Formula; Case; Functional; Wiberg bond index (WBI) for the In-As bond to the departing group; net atomic charge of the indium centre from intrinsic atomic orbitals [e]; Partial charge on the leaving arsenic from intrinsic atomic orbital analysis [e]
first transition state for acid hydrolysis with H3O⁺ of the InAs cluster model In(OH)2(H2O)-AsH2 at its In-As bond, in water; "6 further explicit waters, etchant at 1 mol/L, hydrolysis; at this point: 3 H transfers"; ωB97M-V/SMD//B3LYP-D4; 0.79; 1.38; 0.08